Calculated properties

When GaZnPu (Imma) is calculated with TM (remark: doubtful: it includes the strain energy of another functional's geometry), the formation energy referenced to the Fd-3m phases of PuZn2 and PuGa2 is -29.59 meV/atom.